First-principles data

Task: estimate the PBEsol result for a two-dimensional (2D) nanosheet of SbNbC2 (in-plane uniaxial ε = +2.4%, ⊥ shortest lattice translation).
Answer: average electron effective mass 0.28 m0

Q: What does PBE+U give for orthorhombic V9FeO15F5 [Amm2, #38]?
A: The max. atomic spin moment ms is 4.310 μ_B.

Task: estimate the PBE result for rhombohedral Mn-Fe compound Mn2Fe5 [R-3m, #166] (uniaxial strain ∥ [0001]: +3%) (remark: doubtful).
Answer: cell parameter a 2.435 angstrom, unit-cell parameter c 43.28 angstrom, density 8.725 g/cc, average nearest-neighbor distance 2.435 angstrom, minimum first-shell distance around Fe 2.435 angstrom and longest Fe–neighbour distance in the first coordination sphere 2.500 angstrom

Task: estimate the PBEsol result for monoclinic strontium scandium tantalum oxide Sr2ScTaO6 [C2/c, #15] (under biaxial strain of +1.5% in the (001) plane, other dimensions fixed).
Answer: computed smallest valence-to-conduction band gap at the same k-point 3.438 eV